compound, system, theory, remark, principal ¹⁷O hyperfine value (smallest in size) [MHz], principal ¹⁷O hyperfine value (middle in size) [MHz], principal ¹⁷O hyperfine value (largest in size) [MHz], core-polarization part of the isotropic ¹⁷O hyperfine coupling [MHz]
low quartz (silica), "(P_Si + Hᵢ) complex, charge -1, spin 1/2, about C1 symmetry, nucleus: O with 1 Si at 1.59 Å and 1 P at 1.72 Å, 1.72 Å from the atom with the most spin", HSE06 hybrid DFT, this charge is never the stable one, -61.3, -61.6, -90.8, 6.29